Simulation summary

crystal; space group; system; method; remark; result
In-Ga-Zn oxide (amorphous, 2:1:2 metal atomic ratio); -; "O atom (bonded to 2 In and 1 Zn; 3.21 Å from the defect) at interstitial H (charge -1; as H on metal; nearest metals Zn at 1.7 Å, Ga at 2.0 Å, Zn at 2.0 Å, Ga at 3.1 Å and Zn at 3.2 Å)"; LAK on r²SCAN geometries; "such values missed their lab check; a learned potential made the glass; usually not the lowest form at this charge"; ¹⁷O NMR quadrupolar coupling parameter C_Q 3.95 MHz
near-interface V_O in a HfO₂/SiO₂/Si(110) heterostructure; -; 0.5 Å into the amorphous SiO2 from interface 1, the upper (110) face of Si against SiO2, total charge 0, reaction: Si-Si + H2O → Si-OH + H-Si; RPBE + transition-state theory with a kT/h prefactor; "one path at one site in one model; more than one step, with one saddle converged; not checked against measurements"; "log₁₀ of the forward reaction rate (s⁻¹) including zero-point energy at 125 °C -21.6; log₁₀ of the forward reaction rate (s⁻¹) including zero-point energy at 400 °C -7.2; log10 of the ZPE-corrected reverse rate constant in s⁻¹ at 125 °C -28.1; log10 of the ZPE-corrected reverse rate constant in s⁻¹ at 400 °C -11.1"
the gas-phase dissociative ionization e⁻ + Fe(cod) → Fe⁺ + cod + 2 e⁻; -; cod: 1,5-cyclooctadiene; B2GP-PLYP-D3(BJ)//ωB97X-D3(BJ); "not checked against measurements; a ground state's spin is unsure"; thermochemical onset at 0 K 8.23 eV
the gas-phase dissociative ionization e⁻ + Co(acac)(CO) → Co(acac) + CO⁺ + 2 e⁻; -; acac: acetylacetonato; r²SCAN-D4//ωB97X-D3(BJ); not checked against measurements; thermochemical onset at 0 K 16.17 eV
elementary step HCOOH(ad) → CHOH(ad) + O(ad) on acac-modified Ir(211) (ligand density 1.6 nm⁻²); -; 1.82 nm² cell, acac: acetylacetonate; r²SCAN+rVV10//rev-vdW-DF2; "not checked against measurements; the layer rearranges into a lower form than its reference; the layer has a lower arrangement that the search missed; the search may have missed a lower arrangement of the layer"; reaction energy E_rxn, non-interacting separate adsorbates -0.71 eV
α-cristobalite SiO2(101) with 4.9 single silanols per nm²; -; "reaction O-SiCl3* + N2H4 → O-SiCl2(NHNH2)* + HCl (co-reactant's ligand exchange; following O-H* + SiCl4 → O-SiCl3* + HCl; the grafted Si is bonded to one O of the surface), 1.63 nm² cell"; transition-state theory on r²SCAN+rVV10; "this method missed its lab check on barriers; a lower path may exist; the products lie above the transition state"; "log10 of the gas-surface reaction rate per available site (s⁻¹) at a reactant partial pressure of 1 Torr and 300 °C 4.7; log10 of the gas-surface reaction rate per available site (s⁻¹) at a reactant partial pressure of 1 Torr and 400 °C 4.1; base-10 logarithm of the forward reaction rate constant (s⁻¹) from the adsorbed complex at 100 °C 5.8; base-10 logarithm of the forward reaction rate constant (s⁻¹) from the adsorbed complex at 200 °C 7.1; base-10 logarithm of the forward reaction rate constant (s⁻¹) from the adsorbed complex at 300 °C 8.0; base-10 logarithm of the forward reaction rate constant (s⁻¹) from the adsorbed complex at 400 °C 8.6"
gaseous Hf(EtCp); -; name: (ethylcyclopentadienyl)hafnium; binary-encounter-Bethe (BEB) theory on G0W0 levels//ωB97X-D3(BJ); not checked against measurements; "⟨σ_ion v⟩ for Maxwellian electrons at kT_e = 2 eV 4.4e-15 m³/s; ⟨σ_ion v⟩ for Maxwellian electrons at kT_e = 3 eV 1.8e-14 m³/s; ⟨σ_ion v⟩ for Maxwellian electrons at kT_e = 5 eV 6.6e-14 m³/s; ⟨σ_ion v⟩ for Maxwellian electrons at kT_e = 10 eV 2.3e-13 m³/s"
GaAs; F-43m; ordered alloy with Sb on 1 of 8 As sites, neutral Ga8As7Sb cell of symmetry F-43m; r2SCAN meta-GGA; good to about 1 Å³; (V_alloy − V_host) per Sb atom 11.9 Å^3
gaseous Pt(OH)(dmap); -; name: (1-dimethylamino-2-propoxo)(hydroxo)platinum; B2GP-PLYP-D3(BJ)//ωB97X-D3(BJ); "not checked against measurements; lacks the spin-orbit correction"; negative-ion vertical detachment energy 2.00 eV
adsorbate-free Re(0001) surface; -; ordered monolayer of the amine C18H39N (R-NH2 → RNH2*, R = octadecyl), areal density 5.08 nm⁻², 1-molecule supercell; rev-vdW-DF2; -; "count of tail torsion angles in the gauche state 0 per cell; avg. no. of bonds to substrate 1 per molecule; bond distance between the adsorbate N and the surface Re 2.32 angstrom"
amorphous oxide of Ga and Zn in the atomic ratio 5:1; -; "Ga atom (bonded to 4 O; to 5 O without the defect; 2.86 Å from the defect) at an O vacancy with one H 3.9 Å away (charge -1; as H on metal; the missing O was bonded to 2 Ga and 2 Zn; the metals nearest to the vacant site are Ga at 1.4 Å, Ga at 1.7 Å, Ga at 2.1 Å, Ga at 3.0 Å and Ga at 3.6 Å)"; LAK on r²SCAN geometries; "such values missed their lab check; a learned potential made the glass; metals trap two of the electrons"; ⁷¹Ga NMR quadrupolar coupling parameter C_Q 21.1 MHz
hydroxylated m-ZrO₂(1̄11) termination (per nm²: 2.3 terminal OH, 2.3 μ-OH, 2.3 H₂O); -; "Ga atom (in C2H6Ga; bonded to 2 C, and to 2 O of the surface) of the adsorbed product of the step O-H* + GaMe3 → O-GaMe2* + CH4, adsorption density 0.75 nm⁻²"; PBEsol ΔSCF on r²SCAN+rVV10 geometries; "not checked against measurements; the product may have lower forms"; Ga 2p3/2 XPS chemical shift vs. Ga bonded to 3 C in gas-phase TMGa -1.51 eV